Computed values

r²SCAN+rVV10 run on orthorhombic GeSe(001) on a zinc-blende ZnTe(110) substrate finished: work of separation = 0.260 J/m^2, shortest interatomic distance across the interface = 2.50 angstrom, dipole potential step across the interface = -0.0794 eV
r²SCAN+rVV10 run on P6/mmm NbB2(10-11) on I41/amd YVO4(110) finished: shortest interatomic distance across the interface = 1.48 angstrom, dipole potential step across the interface = -0.315 eV
r²SCAN+rVV10 run on orthorhombic ScSi(001) on a hexagonal Hf(10-10) substrate finished: work of separation = 2.87 J/m^2, shortest interatomic distance across the interface = 2.58 angstrom, work function difference (ScSi minus Hf) = -0.225 eV
r²SCAN+rVV10 with HSE06 band edges run on Fm-3m HoAs(100) on I41/amd NbBO4(110) (remark: this method failed a lab check: a barrier's change between two metals on one substrate; 4f levels left out) finished: n-type Schottky barrier = 0.452 eV, p-type Schottky barrier = 3.85 eV
r²SCAN+rVV10 run on L12 HfIr3(111) on an orthorhombic BeSiN2(100) substrate finished: shortest interatomic distance across the interface = 2.09 angstrom, dipole potential step across the interface = 0.0851 eV
r²SCAN+rVV10 run on cubic ThN(100) on an orthorhombic GeSe(001) substrate finished: shortest interatomic distance across the interface = 2.03 angstrom, dipole potential step across the interface = -1.37 eV
r²SCAN+rVV10 with HSE06 band edges run on cubic BaZrO3(100) on a cubic BaSnO3(100) substrate finished: valence band step from BaSnO3 to BaZrO3 = 0.174 eV, conduction band step from BaSnO3 to BaZrO3 = 2.27 eV
r²SCAN+rVV10 run on I4/mcm Ta5Si3(101) on P6/mmm SrAg5(0001), fit 2 finished: work of separation = 2.62 J/m^2, shortest interatomic distance across the interface = 2.62 angstrom, work function difference (Ta5Si3 minus SrAg5) = -0.315 eV
HSE06+SOC run on interface of GaP0.4375As0.5625 with Al0.1875Ga0.8125As0.625P0.375, (001) orientation, at the in-plane lattice constant of GaAs finished: conduction band step from GaP0.4375As0.5625 to Al0.1875Ga0.8125As0.625P0.375 = 0.0559 eV, valence band step from Al0.1875Ga0.8125As0.625P0.375 to GaP0.4375As0.5625 = 0.0925 eV, calculated band gap of GaP0.4375As0.5625 = 1.67 eV, calculated band gap of Al0.1875Ga0.8125As0.625P0.375 = 1.82 eV
r²SCAN+rVV10 with HSE06 band edges run on cubic GaP(100) on a cubic Cu3NbS4(100) substrate, fit 2 finished: valence band step from Cu3NbS4 to GaP = 1.42 eV, conduction band step from Cu3NbS4 to GaP = 1.05 eV
HSE06+SOC run on interface of GaN with Ga0.9375Al0.0625N, (10−10) orientation, at the in-plane lattice constant of GaN (remark: this method failed a lab check: barrier for holes) finished: valence band step from Ga0.9375Al0.0625N to GaN = 0.0376 eV
r²SCAN+rVV10 with HSE06 band edges run on cubic InP(110) on a tetragonal CuGaS2(101) substrate, fit 2 finished: valence band step from CuGaS2 to InP = 0.225 eV, conduction band step from CuGaS2 to InP = -0.577 eV
r²SCAN+rVV10 run on orthorhombic KNbO3(100) on a cubic BaSnO3(100) substrate finished: work of separation = 1.18 J/m^2, shortest interatomic distance across the interface = 2.07 angstrom, dipole potential step across the interface = -2.23 eV
r²SCAN+rVV10 run on Fm-3m YH2(110) on I-4 ZnGa2Se4(100) finished: shortest interatomic distance across the interface = 2.71 angstrom, dipole potential step across the interface = -2.94 eV
r²SCAN+rVV10 run on hexagonal NbSi2(0001) on a rhombohedral InSe(0001) substrate finished: shortest interatomic distance across the interface = 2.65 angstrom, dipole potential step across the interface = -0.523 eV
r²SCAN+rVV10 with HSE06 band edges run on chalcopyrite MgGeAs2(100) on a monoclinic V2Se9(110) substrate finished: valence band step from V2Se9 to MgGeAs2 = 0.191 eV, conduction band step from V2Se9 to MgGeAs2 = 0.170 eV